Q: What does DFT-HSE06 give for chromium substituting for molybdenum (Cr_Mo) (next to 3 S and 3 Se) in TaMoS3Se [P1, triclinic] (1 in 4) (remark: doubtful: the cells may be in different spin or electronic states, so their differences needn't come from the stated change)?
A: The density of states within about 0.4 eV of the Fermi level is 0.162 states/eV per atom, the spin polarisation near the Fermi level is -15.41 % and the net spin moment of the cell is 1.966 μB.

Task: estimate the mBEEF result for a neutral Ni-on-Ru antisite in MgRuNiGa [F-43m] (32-atom cell).
Answer: density of states within about 0.4 eV of the Fermi level 0.373 states/eV per atom

Q: What does DFT (LDA) give for arsenic substituting for tin (As_Sn) in AuAgSn4 [C2/m, monoclinic] (1 in 16)?
A: The density of states within about 0.4 eV of the Fermi level is 0.427 states/eV per atom.

Q: What does DFT (LDA) give for CaNi4Sb2 [I4/mcm, tetragonal]?
A: The density of states within about 0.4 eV of the Fermi level is 0.641 states/eV per atom.

Q: What does HSE12s give for Ta5BGe3 [P63/mcm, hexagonal]?
A: The density of states within about 0.4 eV of the Fermi level is 0.354 states/eV per atom.

Task: estimate the r²SCAN+SOC result for a neutral helium interstitial defect (He_i) in La3RhIn3Sn2 [P31m, trigonal] (27-atom cell).
Answer: density of states within about 0.4 eV of the Fermi level 0.422 states/eV per atom

Task: estimate the DFT-PBEsol result for cobalt substituting for nickel (Co_Ni) (site 1 of 3) in Mg2CeNi9 [R-3m, rhombohedral] (1 in 36).
Answer: density of states within about 0.4 eV of the Fermi level 1.176 states/eV per atom, spin polarisation near the Fermi level -13.48 % and largest spin moment on one atom 1.058 μB

Task: estimate the LAK result for arsenic substituting for germanium (As_Ge) (next to 6 Os and 3 Sc) in ScOsGe [P-62m, hexagonal] (1 in 9).
Answer: density of states within about 0.4 eV of the Fermi level 0.286 states/eV per atom

Task: estimate the vdW-DF2 result for Sr2In2Bi2As [C2/m].
Answer: density of states within about 0.4 eV of the Fermi level 0.343 states/eV per atom

Task: estimate the DFT-PBEsol result for a neutral Rh-on-Hf antisite (next to 9 Hf and 4 Rh) in Hf4RhCu [P4/mmm] (24-atom cell).
Answer: density of states within about 0.4 eV of the Fermi level 0.768 states/eV per atom

Task: estimate the DFT-PBEsol result for a neutral vacancy on the niobium sublattice (V_Nb) in NbWO4 [I41md, tetragonal] (36-atom cell).
Answer: density of states within about 0.4 eV of the Fermi level 0.348 states/eV per atom

Q: What does DFT-r2SCAN give for a neutral nitrogen interstitial defect (N_i) in Mg14MnGa [P-6m2, hexagonal] (48-atom cell)?
A: The density of states within about 0.4 eV of the Fermi level is 0.378 states/eV per atom, the spin polarisation near the Fermi level is -13.69 % and the largest spin moment on one atom is 4.381 μB.

Q: What does AM05 give for Y2PdAs2 [P63mc, hexagonal]?
A: The density of states within about 0.4 eV of the Fermi level is 0.245 states/eV per atom.

Task: estimate the r²SCAN+SOC result for Zr substituting for Hf (site 2 of 2) in Hf4GaGeC2 [P-6m2] (1 in 16).
Answer: density of states within about 0.4 eV of the Fermi level 0.307 states/eV per atom

Q: What does DFT-PBEsol give for a neutral vacancy on the tin sublattice (V_Sn) in SrRh6Sn3As [P-6m2, hexagonal] (33-atom cell)?
A: The density of states within about 0.4 eV of the Fermi level is 0.580 states/eV per atom.

Q: What does DFT-r2SCAN give for PtPd3Ag2 [P21/m, monoclinic]?
A: The density of states within about 0.4 eV of the Fermi level is 0.907 states/eV per atom.

Q: What does DFT-r2SCAN give for a neutral vacancy on the zirconium sublattice (V_Zr) in Zr3TiNb3N8 [R-3m, rhombohedral] (30-atom cell)?
A: The density of states within about 0.4 eV of the Fermi level is 0.263 states/eV per atom.

Q: What does r²SCAN+D3(BJ)-ATM give for Ir4Rh5 [I4/mmm, tetragonal]?
A: The density of states within about 0.4 eV of the Fermi level is 1.083 states/eV per atom.

Q: What does MS-B86bl give for a neutral Mo vacancy in W3MoN4 [Pmn21] (32-atom cell)?
A: The density of states within about 0.4 eV of the Fermi level is 0.439 states/eV per atom.

Task: estimate the DFT-PBEsol result for Ca4Ag2AuBi [R-3m, rhombohedral].
Answer: density of states within about 0.4 eV of the Fermi level 0.523 states/eV per atom, shear modulus (Hill average) 19.70 GPa, Young's modulus (Hill average) 51.54 GPa, elastic constant C11 77.55 GPa, elastic constant C12 34.00 GPa and elastic constant C13 28.99 GPa

Q: What does DFT-HSE06 give for Pb substituting for Bi (next to 1 Bi, 6 Ca and 1 Zn) in Ca2Zn2Bi3 [P-1] (1 in 12)?
A: The density of states within about 0.4 eV of the Fermi level is 0.134 states/eV per atom.

Task: estimate the DFT-PBEsol result for a neutral vacancy on the platinum sublattice (V_Pt) (site 1 of 3) in Mg2Pt4AlSi3 [P-4m2, tetragonal] (40-atom cell).
Answer: density of states within about 0.4 eV of the Fermi level 0.418 states/eV per atom

Task: estimate the HLE17 result for vanadium substituting for molybdenum in Nb3Mo [Fm-3m, cubic] (1 in 8).
Answer: density of states within about 0.4 eV of the Fermi level 1.206 states/eV per atom

Task: estimate the MS-PBEl result for tin substituting for gallium (Sn_Ga) (14-fold site) in ScRuGa3 [Pm-3m, cubic] (1 in 18).
Answer: density of states within about 0.4 eV of the Fermi level 0.341 states/eV per atom